SnO2 (space group I4/m), under uniaxial strain of -1.6% in the [001] direction; PET-OMat-S (machine-learned potential); total energy per atom referenced to zero strain 2.968 meV atom⁻¹; uniaxial stress (tension positive) -3.792 GPa
Mg4Se3Te (space group P3m1), under uniaxial strain of +0.8% in the [1-100] direction; PET-MAD-S 1.6 (machine-learned potential); total energy per atom referenced to zero strain 0.238 meV atom⁻¹; uniaxial stress (tension positive) 0.353 GPa
BaNi2As2 (space group C2/m), biaxial ε∥ = -2%, (001) plane; CHGNet 0.3.0 (machine-learned potential); total energy per atom referenced to zero strain 3.848 meV atom⁻¹; half-trace of the in-plane stress tensor (compression negative) -1.614 GPa
HfNF (space group F-43m), under uniaxial strain of -2.4% in the [111] direction; LDA; total energy per atom referenced to zero strain 3.570 meV atom⁻¹; uniaxial stress (tension positive) -4.319 GPa
W3MoGeSi7 (space group Cm), biaxial ε∥ = +2.4%, (001) plane; SevenNet-l3i5 (machine-learned potential); total energy per atom referenced to zero strain 17.13 meV atom⁻¹; half-trace of the in-plane stress tensor (compression negative) 7.852 GPa
In3GaAl2N6 (space group P3m1), +1.6% axial strain along [11-20] at fixed cross-section; PBE; total energy per atom referenced to zero strain 2.452 meV atom⁻¹; uniaxial stress (tension positive) 3.765 GPa
BaSrTi2O6 (space group P4/mmm), +3% equibiaxial strain in (001), other strain components zero; rigid-ion Morse (force field); total energy per atom referenced to zero strain 23.15 meV atom⁻¹; half-trace of the in-plane stress tensor (compression negative) 9.152 GPa
SnGe2SiO8 (space group Cmm2), +2% equibiaxial strain in (001), other strain components zero; rigid-ion Morse (force field); total energy per atom referenced to zero strain 13.63 meV atom⁻¹; half-trace of the in-plane stress tensor (compression negative) 10.51 GPa